First-principles data

[PET-OMat-S (machine-learned potential)] KLaTe₄ in P4/nbm, tetragonal: Hill shear modulus = 12.62 GPa, Young's modulus E in the Hill approximation = 32.10 GPa, C11 = 46.05 GPa, C12 = 27.25 GPa, C13 = 10.76 GPa, C33 = 31.34 GPa
[DFT-HSE06] Pb₄CdSnS₆ in P2/m, monoclinic: V/N = 25.1 Å³/atom
[DFT-r2SCAN] K₂Sn₄SeS₇ in P1, triclinic, ε_biax = +3% in the (010) plane, all other strains zero: electron effective mass = 0.73 m₀
[GAM] Cr₂Ru in Fd3̄m, cubic: V/N = 12.3 Å³/atom
[MACE-MPA-0 (machine-learned potential)] Ag₂SrO₂ in P3̄m1, trigonal: ΔEf = -1.16 eV per atom
[AM05] CsUTiTe₅ in Pmma, orthorhombic, +2.4% isotropic strain within the (001) plane: D(E) averaged from about 0.4 eV below to about 0.4 eV above EF = 1.008 states/eV per atom, spin polarization near EF = 63.20 %, largest local spin magnetic moment μ_spin = 1.810 μ_B
[DFT-HSE06] UCuSn in P6₃/mmc, hexagonal, +3% isotropic strain within the (0001) plane: computed bandgap = 0.00 eV [experimental value: unstrained UCuSn (CaIn2 type, P63/mmc): band gap = 0 eV (a metal, no gap)]
[DFT-HSE06] Cd3Mg2Se3TeS in Cm: ρ = 4.600 g/cm3, average nearest-neighbor distance ⟨dNN⟩ = 2.591 angstrom, lattice constant a = 22.44 angstrom, b-axis lattice constant = 4.314 angstrom, c lattice constant = 6.058 angstrom, conventional unit cell angle β = 105.6 degrees
[HSE06+D3(BJ)] In₃TeS₂ in P3̄m1, trigonal, fixed Bi₃TeS₂ cell: computed bandgap = 0.00 eV
[DFT-HSE06] NbVO₄ in Pmn2₁, orthorhombic: V/N = 12.3 Å³/atom
[MACE-MPA-0 (machine-learned potential)] Ta₂NiAs in P2₁/m, monoclinic: bulk modulus = 229 GPa
[optPBE-vdW] BaCo2Si in Pmmn: ΔEf = -0.24 eV per atom
[HISS+SOC] TlZn₂I₅ in C2, monoclinic: computed min. direct gap = 3.816 eV, hole effective mass (harmonic mean over directions) = 1.206 m₀
[DFT-PBEsol] ordered SnS₀.₅Se₁.₅, sheet (remark: doubtful): electron affinity = 5.34 eV
[HISS] Zr₅TaRu₈Ga₂ in P2/m, monoclinic, +0.8% isotropic strain within the (100) plane: computed bandgap = 0.00 eV
[rVV10] C₄H₅N₃O₂ in P1, triclinic, 6 GPa (remark: doubtful): electron effective mass = 2.14 m₀
[HSE06+D3] C₁₈H₁₀Cl₂O₂S₂ in P1̄, triclinic, 1 GPa: longest O–neighbour distance in the first coordination sphere = 1.224 angstrom, volume strain εV = -7.219 %
[DFT-PBEsol] CsRbH2 in P4/mmm, +2.4% biaxial strain in the (110) plane: lowest Γ-point phonon frequency excluding acoustic modes (imaginary reported as negative) = 19.65 cm-1, average high-frequency dielectric constant = 3.652, directionally averaged long-wavelength refractive index = 1.911
[optB88-vdW] TaMoCo₃Ni₃ in Amm2, orthorhombic (remark: doubtful: it includes the strain energy of another functional's geometry): ΔEf = -0.20 eV per atom
[DFT-HSE06] Ti₅Pt₄Al in P4/mmm, tetragonal: D(E) averaged from about 0.2 eV below to about 0.2 eV above EF = 0.745 states/eV per atom
[DFT-HSE06] SrZrTi₂O₇ in C2, monoclinic, fixed CaZrTi₂O₇ cell: computed bandgap = 5.49 eV
[MACE-MPA-0 (machine-learned potential)] Ga₃Al₅P₇As in R3m, rhombohedral, +1.5% isotropic strain within the (0001) plane: V/N = 21.5 Å³/atom
[DFT-HSE06] BiSbSe₃ in P2₁/m, monoclinic (remark: doubtful): hole effective mass (harmonic mean over directions) = 0.415 m₀
[PET-MAD-S 1.6+D3(BJ) (machine-learned potential)] KrF₃ in P2₁/c, monoclinic, 1 GPa: lowest Γ-point phonon frequency excluding acoustic modes (imaginary reported as negative) = 30.55 cm-1